Computed values

DFT-r2SCAN gives tetragonal Cs₂SnCl₂I₂ (100) in I4/mmm (5.5 Å thick film) a surface energy of 0.1 J/m².
DFT-r2SCAN predicts that tetragonal CaFeCoC₂ (100) in I4̄m2 (6.8 Å thick film) has a surface energy of 2.1 J/m².
DFT-HSE06 gives monoclinic gallium tantalate (110) in C2/m (10.8 Å thick film) a surface energy of 0.8 J/m².
r2SCAN+rVV10 predicts that cubic Y₂CoZn (110) in Fm3̄m (12.0 Å thick film) (remark: doubtful: it includes the strain energy of another functional's geometry) has a surface energy of 1.4 J/m².